Computed values

Calculations on defective SrTiO$_3$ in the perovskite structure with 1 Sr vacancy and 2 Ti-site Nb per 4 f.u. (lowest-energy configuration found, zero stress, space group C2, pseudocubic axes with a ≤ b ≤ c) with PBEsol on r2SCAN+rVV10 geometries (remark: not checked against measurements) yield a mean Born effective charge of Nb along a of 8.31 e, a mean Born effective charge of Nb along b of 8.04 e, a mean Born effective charge of Nb along c of 7.81 e, a mean Born effective charge of O along a of -3.26 e, a mean Born effective charge of O along b of -3.19 e and a mean Born effective charge of O along c of -3.11 e.

Calculations on perovskite BaTiO$_3$ with 1 Ga and 1 Nb both substituting for Ti per 8 formula units (zero-stress geometry with Cm symmetry, lowest-energy atomic arrangement found, axes chosen so that a$_{pc}$ ≤ b$_{pc}$ ≤ c$_{pc}$) with PBEsol on r2SCAN+rVV10 geometries (remark: not checked against measurements) yield a mean Born effective charge of Nb along a of 8.07 e, a mean Born effective charge of Nb along b of 8.07 e, a mean Born effective charge of Nb along c of 6.63 e, a mean Born effective charge of Ga along a of 4.41 e, a mean Born effective charge of Ga along b of 4.41 e and a mean Born effective charge of Ga along c of 4.42 e.